First-principles data

compound, symmetry, system, method, remark, formation energy [eV]
AlAgAu4Mg2, "R-3m, no. 166", "neutral antisite Mg on the Al sublattice, 32-atom cell, from the pure elements", DFT-HSE06, doubtful: it includes the strain energy of another functional's geometry, -0.2